Calculated properties

| Compound | Symmetry | Method | Formation enthalpy [eV per atom] |
|---|---|---|---|
| Pb2Sn2S3Se | Pm | PBE | -0.50 |